First-principles data

| crystal | space group | case | functional | remark | p-projected spin magnetization within the atom's PAW sphere [electrons] |
|---|---|---|---|---|---|
| corundum (Al2O3) | - | hafnium dopant on an aluminum site, charge 0, spin 1/2, about C3 symmetry, nucleus: O with 3 Al at 1.84 to 2.00 Å and 1 Hf at 2.17 Å, 2.17 Å from the atom with the most spin, mean of 3 alike | HSE06 hybrid DFT | - | 0.007 |
| monoclinic ZrO2 | P21/c | N on O's site, charge 0, spin 1/2, on the O site with 3 Zr at a mean 2.09 Å, about C1 symmetry, nucleus: O with 3 Zr at 2.05 to 2.16 Å, 2.83 Å from the atom with the most spin | HSE06 hybrid DFT | this charge is never the stable one | 0.025 |
| beta-Ga2O3 | - | complex of a silicon dopant on a gallium site and an oxygen interstitial, charge 0, spin 1/2, on the Ga site with 4 O at a mean 1.84 Å, about C1 symmetry, nucleus: O with 3 Ga at 1.81 to 1.94 Å, 4.43 Å from the atom with the most spin | HSE06 hybrid DFT | this charge is never the stable one | 0.014 |
| α-quartz SiO2 | - | complex of a carbon dopant on an oxygen site and a gallium dopant on a silicon site, charge 0, spin 1/2, about C1 symmetry, nucleus: O with 1 C at 1.38 Å and 1 Si at 1.64 Å, 1.38 Å from the atom with the most spin | HSE06 hybrid DFT | - | 0.091 |
| Si2N2O | Cmc21 | C on N's site next to a vacancy of O, charge +2, spin 1/2, about C1 symmetry, nucleus: O with 2 Si at 1.61 to 1.63 Å, 2.77 Å from the atom with the most spin | HSE06 hybrid DFT | - | 0.015 |
| tetragonal SrTiO3 | I4/mcm | vacancy of O next to a vacancy of Sr, charge +1, spin 1/2, on the O site with 4 Sr and 2 Ti at a mean 2.49 Å, about C1 symmetry, nucleus: O with 2 Ti at 1.95 to 1.98 Å and 2 Sr at 2.60 to 2.67 Å, 2.89 Å from the atom with the most spin, mean of 2 alike | HSE06 hybrid DFT | this charge is never the stable one; some of the distortion may be the host's own | 0.021 |
| ZnGaInO4 | P2/m | nitrogen in an interstitial position, Ga and Zn ordered in rows, charge +2, spin 1/2, about Cs symmetry, nucleus: N with 2 O at 1.33 to 1.36 Å and 1 In at 2.20 Å, part of the defect and with the most spin | HSE06 hybrid DFT | - | 0.497 |
| wurtzite GaN | P63mc | Sb on Ga's site, charge +1, spin 1/2, about C3v symmetry, nucleus: N with 3 Ga at 1.97 Å and 1 Sb at 2.07 Å, 3.44 Å from the atom with the most spin, mean of 3 alike | HSE06 hybrid DFT | - | 0.093 |
| wurtzite ZnO | - | complex of an indium dopant on a zinc site and a vacant zinc site, charge 0, spin 1/2, about C1 symmetry, nucleus: O with 4 Zn at 1.96 to 1.99 Å, 3.01 Å from the atom with the most spin | HSE06 hybrid DFT | - | 0.028 |
| anatase (TiO2) | - | copper dopant on a titanium site, charge -1, spin 1, about D2d symmetry, nucleus: O with 2 Ti at 1.90 to 1.91 Å and 1 Cu at 1.99 Å, 1.99 Å from the atom with the most spin, mean of 2 alike | HSE06 hybrid DFT | - | 0.148 |
| β-Si3N4 | P63/m | B on Si's site next to B on Si's site, charge -1, spin 1/2, about Cs symmetry, nucleus: N with 1 B at 1.60 Å and 2 Si at 1.73 Å, 2.7 Å from the atom with the most spin, mean of 2 alike | HSE06 hybrid DFT | - | 0.011 |
| ZrHfO4 | Pc | oxygen–zirconium divacancy, polar orthorhombic phase, Hf and Zr in alternate (001) planes, charge -1, spin 1/2, on the O site with 1 Hf and 2 Zr at a mean 2.11 Å, about C1 symmetry, nucleus: O with 2 Hf at 2.09 Å, 1 O at 2.21 Å and 1 Zr at 2.73 Å, with the most spin | HSE06 hybrid DFT | this charge is never the stable one | 0.586 |
| bixbyite Y2O3 | - | oxygen divacancy, charge -1, spin 1/2, about C2 symmetry, nucleus: O with 4 Y at 2.22 to 2.32 Å, 4.58 Å from the atom with the most spin, mean of 2 alike | HSE06 hybrid DFT | - | 0.004 |
| wurtzite AlN | - | complex of a vacant nitrogen site and hydrogen in an interstitial position, charge -1, spin 1/2, about C1 symmetry, nucleus: N with 4 Al at 1.85 to 1.94 Å, 4.85 Å from the atom with the most spin | HSE06 hybrid DFT | - | 0.018 |
| c-In2O3 | - | chromium dopant on an indium site, charge +1, spin 1, on the In site with 6 O at a mean 2.19 Å, about C2 symmetry, nucleus: O with 1 Cr at 1.91 Å and 3 In at 2.26 to 2.32 Å, 1.91 Å from the atom with the most spin, mean of 2 alike | HSE06 hybrid DFT | - | -0.039 |
| zircon-type HfSiO4 | - | phosphorus dopant on a silicon site, charge 0, spin 1/2, about C2 symmetry, nucleus: O with 1 P at 1.60 Å and 2 Hf at 2.22 to 2.30 Å, 1.6 Å from the atom with the most spin, mean of 2 alike | HSE06 hybrid DFT | this charge is never the stable one | 0.015 |
| m-HfO2 | - | complex of a magnesium dopant on a hafnium site and hydrogen in an interstitial position, charge 0, spin 1/2, about C1 symmetry, nucleus: O with 3 Hf at 2.08 to 2.15 Å and 1 O at 2.34 Å, 2.34 Å from the atom with the most spin | HSE06 hybrid DFT | this charge is never the stable one | 0.203 |